At the r2SCAN+rVV10 level, Sr4H4I3Br [Pmm2, #25] shows a total magnetic moment per atom of 0.00 μB per atom.

According to HSE06, RbGaAl2Te5 [Cm] has a calculated electronic band gap of 1.53 eV.

According to r²SCAN, SrCaCu2 [P-6m2] has an electrical resistivity at 300 K of 12.1 μΩ-cm.

At the r²SCAN level, K2Ca(CO3)2 [R-3m] shows a strongest IR peak position (770–1250 cm⁻¹) of 852 cm⁻¹, an IR intensity of the strongest mode between 770 and 1250 cm⁻¹ of 112 km/mol per formula unit and a summed intensity of all IR-active modes within 770–1250 cm⁻¹ per unit volume of 0.83 km/mol per Å³.